First-principles data

HgCuPd5RuSc8 in P4/nmm, no. 129 by r2SCAN meta-GGA → magnetic moment 0.0 Bohr magnetons per atom
Hg2Pd6Sb(010) surface in Cmmm, no. 65 by r2SCAN meta-GGA → surface energy 0.9 J/m2
Co8Zn3Ge5 in Pm-3m by r2SCAN meta-GGA → formation energy 0.0 eV atom⁻¹
Ag3Ga2(AsO4)3 in Ia-3d by HSE06 hybrid DFT → calculated minimum direct energy gap 2.45 eV, bandgap calculated with spin–orbit coupling (SOC) 2.36 eV
ZnSrNaSiC6 in P-3m1, no. 164 by r2SCAN meta-GGA → magnetic moment 0.0 Bohr magnetons per atom
WTaCsN4 in P-3m1, no. 164 by HSE06 hybrid DFT → calculated minimum direct energy gap 2.46 eV
Mo2Pd in P21/m by r2SCAN meta-GGA → formation energy 0.0 eV atom⁻¹
GaInP2 in P-42c, no. 112 by r2SCAN meta-GGA → cell volume per atom 23 Å^3/atom